Simulation summary

Task: estimate the r²SCAN+rVV10 result for HfTeS (C2/m).
Answer: E_F-referenced center of mass of the occupied S 3p partial DOS -3.76 eV

Measurements on ZnS (wurtzite, P63mc) find an electron mass of 0.28 m_e (in the basal plane) and an electron mass of 0.28 m_e (along c).
Q: What does r²SCAN give for 10H-ZnS (P63mc)?
A: The m_e* in the ab plane is 0.21 mₑ and the electron effective mass m_e* along the c direction is 0.20 mₑ.